formula  system  method  remark  ¹⁷O C_Q [MHz]
amorphous InGaZnO4  O atom (bonded to 1 In, 1 Ga and 1 Zn; 2.91 Å from the defect) at an O vacancy holding two H (charge 0; as two H on metals; the missing O was bonded to 1 Ga and 2 Zn; nearest metals Zn at 1.5 Å, Zn at 2.7 Å, Zn at 2.8 Å, Zn at 3.5 Å and Ga at 3.5 Å)  HSE06 on r²SCAN geometries  such values missed their lab check; a learned potential made the glass; the structure isn't a minimum in HSE06; includes a lasting rearrangement of the glass  5.40